Relaxed structures from a DFT study of an ordered monolayer of the phosphonic acid C18H39O3P (R-PO(OH)2 → RPO3H* + ½ H2, R = octadecyl) on bare NiAl(110)

They can include metastable forms, forms that only their symmetry keeps from distorting, and reference structures, such as a clean host or a free molecule. Many lattices were held, and may come from another functional. Learned potentials proposed many of the starting structures, and made any amorphous part.

A slab (8 Al, 18 C, 38 H, 8 Ni, 3 O and 1 P atoms), relaxed in rev-vdW-DF2 with the first 8 atoms held:
76
Lattice="-2.8575 4.0411 0 -2.8575 -4.0411 0 0 0 54" pbc="T T F"
Ni -2.857 -2.02 1
Al -4.286 0 1
Al -1.429 0 1
Ni -2.857 2.021 1
Al -1.429 -2.021 3.021
Ni -2.857 0 3.021
Ni 0 0 3.021
Al -1.429 2.021 3.021
Al -4.288 0.001 5.01
Al -1.426 0.002 5.018
Ni -2.857 -2.016 5.113
Ni -2.858 2.023 5.055
Ni -5.705 -0.005 6.89
Ni -2.865 0.01 6.887
Al -4.264 2.022 7.375
Al -1.446 2.018 7.39
O -1.569 -1.987 9.25
O -4.138 -2.06 9.295
H -2.567 0.491 9.908
P -2.842 -1.708 10.062
O -2.845 -0.198 10.567
H -2.799 -3.697 11.297
C -2.822 -2.633 11.598
H -3.559 1.646 11.943
H -3.791 -2.46 12.103
C -1.64 -2.3 12.515
H -1.709 -1.249 12.848
H -4.576 -0.235 13.391
C -4.445 0.812 13.73
H -2.305 0.584 13.865
H -2.445 -3.014 14.399
C -3.139 0.913 14.516
H -2.928 1.971 14.766
H -3.478 -0.952 15.557
H -1.054 -0.458 15.81
C -3.146 0.078 15.796
C -1.787 0.014 16.492
H -3.903 0.486 16.495
H -1.413 1.042 16.672
H -2.247 -1.757 17.647
H -2.62 2.608 17.749
C -1.813 -0.751 17.814
H -2.497 -0.242 18.522
C -3.289 3.143 18.45
H -2.839 -3.935 18.586
H -3.776 1.42 19.663
H -1.272 1.681 19.696
C -3.306 2.415 19.793
C -1.915 2.242 20.402
H -1.098 -1.078 20.502
H -4.296 -0.805 20.516
H -2.409 0.539 21.641
H -2.753 -3.254 21.659
C -1.928 1.531 21.754
C -3.395 -2.687 22.362
H -2.914 -1.694 22.472
H -2.57 2.095 22.46
H -1.039 -0.341 23.608
H -4.239 -0.1 23.638
C -0.556 0.65 23.718
C -4.884 0.473 24.334
H -1.199 1.219 24.418
H -4.402 1.465 24.442
H -2.886 -0.98 25.646
H -2.541 2.826 25.585
C -4.916 -0.223 25.694
C -3.536 -0.398 26.328
H -2.709 -3.691 26.383
H -3.051 0.593 26.43
H -4.068 -2.069 27.588
H -1.531 -1.832 27.671
C -3.582 -1.081 27.696
C -2.2 -1.25 28.327
H -4.233 -0.496 28.372
H -1.722 -0.271 28.499
H -2.256 -1.769 29.296

A slab (8 Al, 18 C, 38 H, 8 Ni, 3 O and 1 P atoms), relaxed in rev-vdW-DF2 with the first 8 atoms held:
76
Lattice="-2.8575 4.0411 0 -2.8575 -4.0411 0 0 0 54" pbc="T T F"
Ni -2.857 -2.02 1
Al -4.286 0 1
Al -1.429 0 1
Ni -2.857 2.021 1
Al -1.429 -2.021 3.021
Ni -2.857 0 3.021
Ni 0 0 3.021
Al -1.429 2.021 3.021
Al -4.288 0.002 5.011
Al -1.427 0 5.018
Ni -2.859 -2.019 5.054
Ni -2.857 2.021 5.114
Ni -2.851 -4.027 6.891
Ni -2.864 -0.001 6.888
Al -4.265 -2.013 7.376
Al -1.447 -2.01 7.39
O -1.57 1.999 9.252
O -4.139 2.066 9.295
H -2.593 -0.48 9.913
P -2.843 1.722 10.065
O -2.843 0.214 10.578
H -2.799 3.716 11.288
C -2.824 2.654 11.596
H -3.563 -1.64 11.94
H -3.794 2.487 12.101
C -1.643 2.324 12.516
H -1.723 1.28 12.865
H -4.544 0.274 13.361
C -4.433 -0.77 13.715
H -2.288 -0.584 13.851
H -2.437 3.082 14.386
C -3.129 -0.887 14.505
H -2.941 -1.945 14.77
H -3.438 0.998 15.522
C -3.12 -0.034 15.774
H -1.022 0.478 15.78
H -3.882 -0.421 16.48
C -1.76 0.02 16.467
H -1.395 -1.009 16.656
H -2.206 1.805 17.606
H -2.583 -2.56 17.712
C -1.776 0.798 17.782
C -3.251 -3.095 18.415
H -2.46 0.3 18.496
H -5.657 -0.057 18.553
H -3.738 -1.369 19.627
H -1.234 -1.627 19.661
C -3.267 -2.364 19.757
C -1.876 -2.19 20.366
H -4.256 0.857 20.477
H -1.059 1.129 20.467
H -2.369 -0.492 21.613
H -2.715 3.307 21.624
C -1.888 -1.484 21.721
C -3.352 2.732 22.324
H -2.526 -2.051 22.426
H -2.868 1.74 22.422
H -4.193 0.139 23.604
H -0.991 0.373 23.591
C -0.507 -0.619 23.687
C -4.829 -0.447 24.295
H -4.343 -1.439 24.381
H -1.144 -1.196 24.385
H -2.478 -2.825 25.582
H -2.823 0.991 25.604
C -4.849 0.224 25.668
C -3.46 0.393 26.285
H -2.97 -0.598 26.36
H -2.63 3.677 26.354
H -1.438 1.811 27.61
H -3.976 2.038 27.585
C -3.483 1.05 27.665
H -4.118 0.45 28.344
C -2.09 1.216 28.271
H -1.603 0.237 28.417
H -2.127 1.719 29.25

A slab (8 Al, 18 C, 38 H, 8 Ni, 3 O and 1 P atoms), relaxed in rev-vdW-DF2 with the first 8 atoms held:
76
Lattice="-2.8575 4.0411 0 -2.8575 -4.0411 0 0 0 54" pbc="T T F"
Ni -2.857 -2.02 1
Al -4.286 0 1
Al -1.429 0 1
Ni -2.857 2.021 1
Al -1.429 -2.021 3.021
Ni -2.857 0 3.021
Ni 0 0 3.021
Al -1.429 2.021 3.021
Al -4.288 -0.002 5.027
Al -1.427 -0.004 5
Ni -2.857 -2.023 5.113
Ni -2.857 2.017 5.054
Ni -2.828 -0.004 6.887
Ni -0.03 -0.017 6.89
Al -4.266 1.99 7.394
Al -1.448 2.023 7.364
O -4.147 -1.948 9.235
O -1.582 -2.119 9.307
H -3.14 0.482 9.928
P -2.872 -1.72 10.061
O -2.816 -0.209 10.563
H -0.265 0.344 11.298
C -2.974 -2.644 11.597
H -2.181 1.977 11.885
H -1.996 -2.581 12.107
C -4.118 -2.152 12.491
H -3.885 -1.133 12.851
H -1.814 -0.032 13.319
C -1.542 0.977 13.684
H -3.567 1.681 13.93
H -0.623 0.85 14.289
C -2.664 1.539 14.556
H -2.38 2.555 14.897
H -3.352 -0.315 15.448
C -3.035 0.695 15.774
H -2.168 -2.523 15.939
H -2.142 0.541 16.411
C -4.147 1.35 16.594
H -3.817 2.36 16.905
H -4.955 -0.431 17.531
C -4.594 0.572 17.83
H -3.684 -2.537 17.917
H -3.726 0.393 18.495
C -2.833 -2.734 18.599
H -2.458 -1.735 18.895
H -0.887 -0.41 19.552
C -0.49 0.582 19.84
H -2.401 1.592 19.86
H -5.364 0.381 20.532
C -1.574 1.379 20.565
H -4.024 -1.672 20.848
H -2.55 -0.293 21.534
C -2.138 0.697 21.81
H -4.037 1.731 21.776
H -1.318 0.492 22.525
C -3.22 1.528 22.496
H -2.804 2.52 22.759
H -4.216 -0.114 23.494
H -2.848 -2.135 23.708
C -3.8 0.88 23.751
C -2.024 -2.318 24.424
H -2.985 0.683 24.474
H -1.61 -1.319 24.664
H -0.139 0.091 25.459
C -2.583 -2.95 25.697
H -1.641 2.101 25.678
C -3.659 -2.108 26.38
H -4.613 0.909 26.408
H -3.251 -1.104 26.604
H -1.739 0.302 27.441
C -1.334 1.305 27.669
H -3.26 2.329 27.68
H -3.349 -2.903 28.365
C -2.405 2.15 28.353
H -4.863 -0.906 28.645
H -2.79 1.661 29.262

A slab (20 Al, 36 C, 76 H, 20 Ni, 6 O and 2 P atoms), relaxed in rev-vdW-DF2 with the first 20 atoms held:
160
Lattice="-8.5724 8.0821 0 -2.8575 -4.0411 0 0 0 54" pbc="T T F"
Ni -2.857 -2.02 1
Al -4.286 0 1
Al -1.429 0 1
Ni -8.572 2.021 1
Ni -5.715 2.021 1
Ni -2.858 2.021 1
Al -10.001 4.041 1
Al -7.144 4.041 1
Al -4.286 4.041 1
Ni -8.572 6.062 1
Al -4.286 -2.021 3.021
Al -1.429 -2.021 3.021
Ni -5.715 0 3.021
Ni -2.857 0 3.021
Ni 0 0 3.021
Al -7.144 2.021 3.021
Al -4.286 2.021 3.021
Ni -8.572 4.041 3.021
Ni -5.715 4.041 3.021
Al -7.144 6.062 3.021
Al -7.142 0.003 5.035
Al -4.305 -0.005 5.036
Al -1.447 -0.005 5.007
Ni -8.572 2.013 5.029
Ni -5.696 2.019 5.035
Al -7.118 4.035 5.018
Ni -2.876 -2.022 5.052
Ni -2.876 2.023 5.107
Al -9.993 4.041 5.053
Ni -8.561 6.055 5.137
Ni -5.729 0.001 6.942
Ni -2.882 0.023 6.906
Ni -0.069 0.005 6.884
Ni -8.491 4.033 6.899
Ni -5.688 4.032 6.95
Al -7.124 2.016 7.179
Al -1.474 -2.032 7.272
Al -4.289 -2.003 7.388
Al -7.073 6.09 7.369
Al -4.332 2.015 7.509
O -9.896 5.892 9.113
O -7.329 6.135 9.225
O -4.378 -1.928 9.334
O -4.098 2.011 9.418
H -3.215 -0.519 9.838
P -8.639 5.922 9.996
P -2.779 1.685 10.122
H -8.558 3.603 10.181
O -2.718 0.105 10.445
H -1.118 -0.498 10.844
C -8.579 4.411 10.935
O -8.83 7.115 11.039
H -9.56 4.33 11.438
H -6.465 4.263 11.395
H -5.465 -0.533 11.578
C -2.666 2.42 11.763
H -7.679 2.106 11.898
C -7.432 4.244 11.93
H -3.435 -2.23 11.982
H -3.625 2.232 12.278
C -4.328 -2.103 12.622
H -2.063 -0.151 12.741
C -7.607 2.912 12.656
H -7.418 5.077 12.658
H -5.533 2.536 13.11
H -8.582 2.919 13.184
H -4.074 -1.294 13.33
C -1.725 0.65 13.416
H -6.917 0.455 13.535
H -11.058 4.164 13.513
C -6.503 2.566 13.644
H -9.472 6.129 13.989
H -2.561 0.821 14.122
C -0.5 0.159 14.195
C -6.755 1.222 14.317
H -6.407 3.36 14.409
H -4.686 0.719 14.668
C -9.284 6.853 14.806
H -7.706 1.272 14.884
H -3.102 -3.158 14.991
H -3.255 2.711 15.059
H -7.192 6.346 15.059
C -5.633 0.765 15.241
H -1.633 -1.221 15.422
H -8.504 4.239 15.452
C -8.119 6.36 15.667
C -5.909 -0.599 15.864
H -5.47 1.514 16.038
H -3.837 -1.142 16.144
C -8.352 4.972 16.268
H -2.362 0.827 16.502
H -3.984 3.494 16.46
H -7.933 7.085 16.483
H -6.27 4.478 16.613
C -4.771 -1.112 16.739
H -9.3 4.981 16.843
H -7.61 2.374 16.975
C -7.221 4.493 17.182
C -2.183 1.546 17.323
H -2.964 -3.015 17.629
H -4.582 -0.395 17.56
C -7.466 3.11 17.788
H -1.458 -1.071 17.941
H -3.123 1.574 17.908
H -7.072 5.228 17.997
C -3.908 -3.006 18.209
H -5.388 2.619 18.152
H -8.42 3.123 18.353
H -6.744 0.519 18.494
C -6.344 2.634 18.712
C -1.309 -0.358 18.774
H -3.743 -2.296 19.042
H -7.807 7.224 19.118
H -2.263 -0.352 19.338
C -6.594 1.25 19.311
H -9.147 5.113 19.421
H -6.202 3.367 19.529
H -4.516 0.75 19.665
C -8.761 7.225 19.682
H -7.546 1.264 19.879
H -3.028 2.695 19.984
C -5.471 0.762 20.227
C -9.016 5.833 20.251
H -8.616 7.941 20.514
H -6.95 5.315 20.624
C -5.728 -0.627 20.811
H -9.979 5.836 20.799
H -8.34 3.24 20.969
H -5.325 1.486 21.05
H -3.657 -1.162 21.153
C -7.907 5.346 21.181
H -3.821 3.428 21.381
H -2.19 0.803 21.47
C -4.609 -1.136 21.719
C -8.188 3.973 21.785
H -7.759 6.082 21.993
H -6.12 3.465 22.17
C -2.034 1.521 22.299
H -9.146 4.01 22.34
H -7.489 1.372 22.434
H -4.449 -0.418 22.545
H -2.826 -3.052 22.678
C -7.085 3.472 22.716
H -1.351 -1.098 22.901
H -2.99 1.55 22.857
C -3.791 -3.046 23.221
C -7.352 2.076 23.274
H -6.953 4.186 23.552
H -5.27 1.556 23.662
C -1.217 -0.408 23.754
H -8.311 2.08 23.825
H -3.656 -2.349 24.07
C -6.238 1.571 24.191
H -7.72 7.116 24.161
H -2.184 -0.402 24.291
H -6.439 0.548 24.551
C -8.694 7.143 24.678
H -8.916 6.122 25.026
H -6.123 2.222 25.073
H -8.578 7.785 25.567

A slab (20 Al, 36 C, 76 H, 20 Ni, 6 O and 2 P atoms), relaxed in rev-vdW-DF2 with the first 20 atoms held:
160
Lattice="-8.5724 8.0821 0 -2.8575 -4.0411 0 0 0 54" pbc="T T F"
Ni -2.857 -2.02 1
Al -4.286 0 1
Al -1.429 0 1
Ni -8.572 2.021 1
Ni -5.715 2.021 1
Ni -2.858 2.021 1
Al -10.001 4.041 1
Al -7.144 4.041 1
Al -4.286 4.041 1
Ni -8.572 6.062 1
Al -4.286 -2.021 3.021
Al -1.429 -2.021 3.021
Ni -5.715 0 3.021
Ni -2.857 0 3.021
Ni 0 0 3.021
Al -7.144 2.021 3.021
Al -4.286 2.021 3.021
Ni -8.572 4.041 3.021
Ni -5.715 4.041 3.021
Al -7.144 6.062 3.021
Al -7.124 0.002 5.008
Al -4.292 0.005 5.034
Al -1.437 -0.01 5.033
Ni -5.72 2.028 5.034
Ni -2.839 2.021 5.037
Al -10.021 4.034 5.011
Ni -8.585 6.055 5.029
Ni -2.866 -2.026 5.121
Al -7.129 4.051 5.065
Ni -8.563 2.031 5.152
Ni -5.729 0.012 6.944
Ni -2.865 -0.023 6.922
Ni -8.645 4.062 6.886
Ni -5.609 4.069 6.913
Ni -8.587 8.057 6.911
Al -4.272 2.007 7.168
Al -4.337 -2.038 7.365
Al -7.07 2.088 7.38
Al -7.181 6.035 7.362
Al -10.004 6.052 7.453
O -7.263 2.338 9.22
O -6.942 5.982 9.219
O -4.216 -2.096 9.253
O -1.649 -2.142 9.388
H -2.59 0.417 9.808
P -8.564 2.352 10.04
P -2.969 -1.748 10.098
H -9.114 4.507 10.1
O -2.94 -0.208 10.498
O -8.805 3.78 10.707
H -5.141 4.35 11.015
C -8.409 1.242 11.443
H -2.813 -3.631 11.485
C -3.188 -2.606 11.662
H -5.726 2.394 11.728
H -6.59 5.061 11.749
H -4.281 -2.69 11.787
H -9.16 6.635 12.191
H -5.697 0.715 12.262
C -6.062 1.723 12.537
C -7.591 1.725 12.649
H -9.266 5.004 12.846
C -2.565 -1.993 12.915
H -7.925 2.741 12.926
H -2.909 -0.948 13.018
C -9.617 6.04 13.004
H -3.535 2.913 13.277
H -7.865 1.081 13.504
H -2.978 -2.536 13.783
H -3.521 1.22 13.789
H -10.039 3.183 13.791
C -5.48 2.154 13.889
C -3.958 2.211 14.022
H -5.892 3.151 14.146
H -7.236 5.54 14.324
C -9.149 6.542 14.366
H -0.973 -0.52 14.541
C -7.637 6.55 14.542
H -5.871 1.472 14.67
H -4.449 -0.618 14.946
H -9.603 5.91 15.154
C -3.548 2.639 15.437
H -8.115 3.699 15.415
H -4.445 -2.311 15.454
C -4.899 -1.324 15.671
H -4.005 3.624 15.662
H -8.117 1.996 15.884
C -10.067 2.932 15.944
C -8.555 2.983 16.136
H -3.993 1.934 16.167
H -10.501 3.926 16.176
H -2.562 -0.119 16.589
H -7.651 6.276 16.684
H -6.199 4.163 17.032
H -2.556 -1.819 17.064
C -4.516 -0.904 17.091
C -3.004 -0.835 17.309
H -4.968 0.082 17.321
H -6.186 2.453 17.477
C -8.144 3.369 17.553
C -6.632 3.432 17.744
H -4.96 -1.613 17.817
H -8.59 4.35 17.812
H -0.65 0.353 18.206
H -8.576 2.644 18.271
C -2.595 -0.442 18.729
H -7.136 0.569 18.667
H -9.207 6.727 18.654
C -1.08 -0.376 18.922
H -3.042 0.54 18.984
H -4.263 2.894 19.091
C -6.224 3.803 19.167
C -4.713 3.869 19.367
H -6.675 4.779 19.436
H -3.027 -1.163 19.45
H -10.143 4.843 19.822
H -6.656 3.068 19.875
H -10.124 3.127 20.244
C -0.656 -0.004 20.343
H -5.228 1.002 20.316
C -10.569 4.102 20.527
H -1.101 0.973 20.616
H -5.211 -0.72 20.707
C -7.171 0.183 20.797
C -5.661 0.249 21.003
H -1.081 -0.737 21.056
H -7.625 1.155 21.075
H -8.204 5.27 21.446
H -4.747 3.48 21.493
H -8.182 3.548 21.839
H -3.314 1.394 21.928
C -10.143 4.453 21.953
C -8.628 4.517 22.139
H -2.018 -2.656 22.24
H -3.299 -0.336 22.277
C -5.248 0.575 22.437
C -3.732 0.628 22.61
H -5.694 1.544 22.74
H -10.568 3.71 22.656
H -5.674 -0.182 23.124
H -6.266 5.659 23.055
H -6.248 3.935 23.428
H -4.199 -2.315 23.494
C -8.201 4.846 23.57
C -6.683 4.902 23.745
H -1.338 -0.013 23.79
H -8.643 5.816 23.874
C -3.269 0.915 24.037
C -1.745 0.944 24.165
H -8.622 4.091 24.261
H -3.689 1.882 24.379
H -3.68 0.146 24.72
C -6.248 5.212 25.177
H -8.008 1.22 25.265
H -6.656 6.179 25.515
C -4.111 -2.858 25.591
H -3.011 -2.82 25.639
H -6.608 4.439 25.876
H -4.498 -1.905 25.991
H -1.592 0.38 26.266

A slab (20 Al, 36 C, 76 H, 20 Ni, 6 O and 2 P atoms), relaxed in rev-vdW-DF2 with the first 20 atoms held:
160
Lattice="2.8575 8.0821 0 -5.7149 4.0411 0 0 0 54" pbc="T T F"
Ni -2.857 2.021 1
Ni 0 2.021 1
Al -4.286 4.041 1
Al -1.429 4.041 1
Al 1.429 4.041 1
Ni -2.857 6.062 1
Ni 0 6.062 1
Al -1.429 8.082 1
Al 1.429 8.082 1
Ni -2.858 10.103 1
Ni 0 0 3.021
Al -1.429 2.021 3.021
Ni -2.857 4.041 3.021
Ni 0 4.041 3.021
Al -4.286 6.062 3.021
Al -1.429 6.062 3.021
Al 1.429 6.062 3.021
Ni -2.857 8.082 3.021
Ni 0 8.082 3.021
Al -1.429 10.103 3.021
Ni -2.832 2.002 5.022
Al -4.258 4.036 4.99
Al -1.412 4.044 5.038
Al 1.422 4.052 5.03
Al -1.469 8.091 5.003
Ni -2.885 10.122 5.023
Ni 0.016 2.023 5.115
Ni -0.01 6.071 5.075
Al 1.432 8.083 5.062
Ni -2.859 6.064 5.151
Ni -2.844 4.014 6.914
Ni -5.603 4.06 6.867
Ni -0.103 8.048 6.865
Ni -2.902 8.146 6.938
Ni 0.03 4.085 6.954
Al -1.425 10.102 7.128
Al -1.449 2.019 7.327
Al -4.303 6.115 7.395
Al -1.427 6.053 7.374
Al 1.471 6.129 7.539
O -1.486 1.379 9.071
H -2.912 3.466 9.236
O -4.184 6.003 9.269
O -1.631 6.043 9.28
O 1.642 6.879 9.296
H -0.818 7.347 9.944
P -2.917 5.509 9.98
P 1.203 8.209 9.951
O -2.9 3.93 10.129
O -0.309 8.076 10.417
H -2.709 8.116 10.954
H -0.657 2.623 11.224
H -5.424 4.362 11.313
C 2.073 8.567 11.496
C -2.849 6.05 11.671
C -3.057 7.559 11.841
H -4.133 7.783 11.929
C -1.07 1.926 11.974
H -2.161 2.105 11.975
H -1.84 5.76 12.017
H 1.743 7.816 12.235
H -3.565 5.458 12.263
H -2.006 10.069 12.411
H -0.311 4.367 12.865
H -1.226 7.76 12.939
C -2.29 8.038 13.066
C -2.378 9.534 13.306
H 0.57 2.029 13.405
C -0.507 2.273 13.36
H -3.437 9.834 13.435
C -0.692 3.758 13.709
H -1.772 3.986 13.783
H -4.15 3.93 13.982
H -2.644 7.493 13.965
H -0.987 1.645 14.136
H 0.261 6.276 14.398
H -0.514 9.666 14.387
C -1.575 9.947 14.533
C -4.529 3.349 14.846
H 1.091 3.937 14.922
C 0.02 4.205 14.992
H -2.735 11.717 14.959
C -0.101 5.707 15.278
H -1.168 5.978 15.39
H -1.922 9.365 15.41
H -3.486 5.812 15.544
H -0.374 3.635 15.856
H 0.942 8.229 15.937
H -2.699 3.459 15.991
C -3.763 3.745 16.1
C -3.865 5.232 16.41
H 1.74 5.88 16.407
H -4.93 5.514 16.515
C 0.674 6.158 16.521
C 0.574 7.659 16.813
H -0.491 7.942 16.927
H -4.143 3.16 16.961
H -2.823 7.701 17.081
H 0.312 5.593 17.403
H -1.229 2.082 17.491
H -2.04 5.35 17.563
C -3.104 5.64 17.664
H 2.414 7.809 17.948
C -3.2 7.133 17.955
H -4.263 7.42 18.062
C 1.35 8.093 18.06
C -1.602 1.508 18.362
H -3.489 5.068 18.531
H 0.192 9.876 18.474
H -2.144 9.613 18.619
H 0.981 7.522 18.936
H -0.552 4.005 19.048
H -1.367 7.261 19.095
C -2.43 7.551 19.202
H 0.234 1.647 19.504
C -2.523 9.045 19.493
C -0.83 1.933 19.614
H -3.587 9.335 19.599
C -0.924 3.429 19.919
H -1.988 3.715 20.033
H -2.809 6.982 20.074
H -4.323 3.446 20.185
H -1.203 1.36 20.487
H 0.135 5.924 20.619
H -0.691 9.171 20.634
C -1.754 9.459 20.743
C -1.85 10.95 21.05
H 0.915 3.563 21.054
C -0.148 3.848 21.169
H -2.914 11.238 21.152
C -0.243 5.342 21.483
H -1.307 5.628 21.593
H -2.132 8.882 21.61
H -3.643 5.343 21.781
H -0.519 3.27 22.039
H -2.883 2.982 22.205
H 0.817 7.828 22.218
C -3.947 3.269 22.311
C -4.043 4.758 22.633
H 1.589 5.463 22.629
H -5.108 5.047 22.72
C 0.525 5.746 22.742
C 0.43 7.235 23.071
H -0.633 7.522 23.179
H -1.473 10.764 23.168
H -3.012 7.249 23.378
H 0.148 5.16 23.602
H -1.399 1.651 23.846
H -2.241 4.86 23.821
C -3.304 5.154 23.911
C -3.404 6.648 24.216
H 2.252 7.345 24.228
C 1.188 7.624 24.341
H -4.453 6.95 24.372
C 1.078 9.112 24.674
H -3.709 4.571 24.76
H 0.028 9.403 24.845
H -2.836 6.922 25.119
H 0.805 7.025 25.188
H -1.206 1.289 25.578

A slab (20 Al, 36 C, 76 H, 20 Ni, 6 O and 2 P atoms), relaxed in rev-vdW-DF2 with the first 20 atoms held:
160
Lattice="-8.5724 8.0821 0 -2.8575 -4.0411 0 0 0 54" pbc="T T F"
Ni -2.857 -2.02 1
Al -4.286 0 1
Al -1.429 0 1
Ni -8.572 2.021 1
Ni -5.715 2.021 1
Ni -2.858 2.021 1
Al -10.001 4.041 1
Al -7.144 4.041 1
Al -4.286 4.041 1
Ni -8.572 6.062 1
Al -4.286 -2.021 3.021
Al -1.429 -2.021 3.021
Ni -5.715 0 3.021
Ni -2.857 0 3.021
Ni 0 0 3.021
Al -7.144 2.021 3.021
Al -4.286 2.021 3.021
Ni -8.572 4.041 3.021
Ni -5.715 4.041 3.021
Al -7.144 6.062 3.021
Ni -2.863 -2.017 5.034
Al -7.14 -0.001 5.014
Al -1.437 0.003 5.035
Ni -8.584 2.018 5.022
Ni -5.687 2.013 5.026
Al -10.011 4.048 5.044
Al -7.134 4.038 5.019
Al -4.289 -0.012 5.051
Ni -2.856 2.01 5.136
Ni -8.59 6.07 5.137
Ni -2.894 -3.994 6.928
Ni -5.747 -0.042 6.923
Ni -2.856 -0.027 6.939
Ni -5.687 4.022 6.913
Ni -8.546 4.061 6.894
Al -7.134 2.016 7.129
Al -7.081 6.083 7.275
Al -4.349 1.967 7.404
Al -1.451 -2.01 7.469
Al -4.293 -2.025 7.563
O -7.11 6.081 9.145
O -4.304 1.932 9.305
O -9.676 6.091 9.336
O -4.609 -1.981 9.448
H -8.752 3.542 9.725
H -5.547 0.532 9.866
P -8.347 5.708 10.001
P -3.083 2.397 10.141
O -8.352 4.162 10.39
O -6.017 -0.089 10.484
H -3.359 -0.42 11.152
H -10.68 3.533 11.312
H -6.229 5.288 11.587
C -8.041 6.523 11.565
H -1.78 0.091 11.732
C -3.251 1.671 11.783
C -2.862 0.194 11.923
H -4.313 1.822 12.054
H -8.958 6.511 12.171
C -6.873 5.828 12.304
H -2.657 2.294 12.473
H -3.247 -2.437 12.823
H -9.085 2.551 12.762
H -6.419 3.027 12.812
H -8.365 4.45 13.045
C -3.211 -0.325 13.327
C -7.394 4.865 13.374
H -1.705 -1.875 13.467
H -4.302 -0.216 13.487
C -2.798 -1.775 13.589
C -6.469 3.695 13.695
H -5.437 4.055 13.871
H -2.736 0.329 14.086
H -6.321 0.938 14.334
H -7.604 5.434 14.298
H -0.309 -0.347 14.508
H -8.038 2.689 14.793
C -6.96 2.921 14.916
C -3.157 -2.279 14.989
H -4.251 -2.214 15.143
H -10.171 4.301 15.051
C -2.688 -3.713 15.244
C -6.213 1.623 15.2
H -5.128 1.825 15.295
H -2.707 -1.605 15.746
H -6.899 3.578 15.806
H -3.388 2.94 15.943
H -8.732 5.801 16.154
H -7.815 0.791 16.389
C -6.719 0.942 16.468
H -7.145 6.389 16.665
C -8.695 7.901 16.658
C -6.052 -0.395 16.774
H -4.953 -0.263 16.808
H -1.21 -0.114 16.856
C -8.229 6.462 16.886
H -6.573 1.626 17.327
H -11.069 4.529 17.398
H -3.346 0.962 17.585
H -8.527 3.84 17.73
H -4.777 2.951 18.075
C -3.672 3.038 18.089
H -6.945 4.416 18.27
C -8.496 5.929 18.294
C -3.063 1.671 18.387
H -1.959 1.743 18.35
C -8.031 4.484 18.484
H -9.579 5.996 18.512
H -6.293 -0.307 18.917
H -7.996 6.579 19.04
H -3.297 -0.986 19.231
H -8.339 1.84 19.299
C -3.484 1.107 19.742
H -4.591 1.083 19.804
H -6.759 2.411 19.849
H -1.83 -0.275 19.911
C -8.306 3.926 19.88
C -2.933 -0.29 20.013
C -7.846 2.479 20.058
H -9.391 3.992 20.092
H -3.153 1.796 20.543
H -7.812 4.565 20.638
H -3.222 -2.931 20.872
H -5.311 3.87 20.895
C -3.302 -0.833 21.392
H -6.587 0.403 21.43
H -1.699 -2.28 21.486
H -4.403 -0.808 21.515
C -8.129 1.922 21.452
C -2.795 -2.253 21.638
C -4.814 4.517 21.643
H -9.214 1.993 21.66
H -2.897 -0.158 22.17
H -7.636 2.563 22.209
H -5.125 1.877 22.538
H -8.795 7.235 22.509
C -3.121 -2.789 23.031
H -3.541 2.473 23.042
C -5.092 3.982 23.048
H -10.103 3.831 23.069
H -4.216 -2.75 23.196
C -4.624 2.544 23.266
C -11.193 3.869 23.259
H -6.178 4.047 23.254
H -2.678 -2.119 23.794
H -7.462 0.6 23.792
H -8.52 5.26 24.132
H -4.887 -0.09 24.18
H -3.315 0.516 24.744
C -4.879 2.034 24.684
C -8.619 7.374 24.662
H -1.137 -0.683 24.849
H -6.993 5.927 24.752
C -4.404 0.596 24.895
H -5.961 2.108 24.905
C -8.088 5.957 24.871
H -4.375 2.703 25.406
H -11.025 4.014 25.408
H -4.628 0.235 25.912
H -8.328 5.572 25.875
